DFT results

amorphous InGaZnO<sub>4</sub> generated with a cooling rate of 3 K/ps, O atom (bonded to 2 In and 2 Zn; 3.68 Å from the defect) at an O vacancy holding two H (charge 0; as two H on metals; the missing O was bonded to 2 In and 1 Ga; nearest metals Ga at 1.9 Å, In at 2.0 Å, In at 2.5 Å, Zn at 3.1 Å and Ga at 3.4 Å) by DFT (r2SCAN) (remark: not checked against measurements; a learned potential made the glass; with the core hole its sign may differ) -> initial-state O 1s binding-energy shift (relative to its element's mean in the defect-free film) -0.09 eV, initial-state O 1s binding-energy shift (relative to the same atom without the defect) 0.10 eV